C17H13NOS2 (P-1, triclinic) / r2SCAN+rVV10 / magnitude of CQ(N) 3.03 MHz / N NQR frequency ν_NQR (highest line) 2.40 MHz
BiCa2O4 (Fd-3m, cubic) / r²SCAN / magnitude of CQ(O) 6.47 MHz / O NQR frequency ν_NQR (highest line) 1.94 MHz
AsNi2Te (P-6m2, hexagonal) / r²SCAN / magnitude of CQ(As) 52.6 MHz / As NQR frequency ν_NQR (highest line) 26.3 MHz / EFG tensor eigenvalue Vzz for Te 3.14 ×10²¹ V/m² / EFG asymmetry (Te) 0.00
Cs2ZrI2Br4 (I4/mmm) / r2SCAN+rVV10 / magnitude of CQ(Zr) 15.9 MHz / Zr NQR frequency ν_NQR (highest line) 4.76 MHz / EFG tensor eigenvalue Vzz for I 20.0 ×10²¹ V/m² / EFG asymmetry (I) 0.00 / magnitude of CQ(I) 333 MHz / I NQR frequency ν_NQR (highest line) 99.9 MHz